We ran HSE06 on r²SCAN geometries on an O atom (bonded to 2 In, 1 Ga and 1 Zn; 3.00 Å from the defect) at interstitial H (charge +1; as a hydroxyl; nearest metals Ga at 2.4 Å, Ga at 2.6 Å, Zn at 2.6 Å, Zn at 2.9 Å and Ga at 3.0 Å) in low-density non-crystalline InGaZnO4 (mass density 5.53 g/cm³) (remark: such values missed their lab check; a learned potential made the glass) and found that its quadrupole coupling C_Q of ¹⁷O is -1.09 MHz.